Calculated properties

With DFT (PBEsol), we obtain for trigonal AgCoCu [P3m1] (remark: not the ground state) a Drude plasma energy (along c) of 6.577 eV, a resistivity times mean free path, ρλ (mean over directions) of 7.216 10⁻¹⁶ Ω m², a resistivity times mean free path, ρλ (in the basal plane) of 6.800 10⁻¹⁶ Ω m² and a resistivity times mean free path, ρλ (along c) of 8.222 10⁻¹⁶ Ω m².
Calculations on AlB5N6 [R32] (+1% biaxial strain in the (0001) plane) with PBE+D3(BJ) yield a volume of 9.7 Å³ per atom.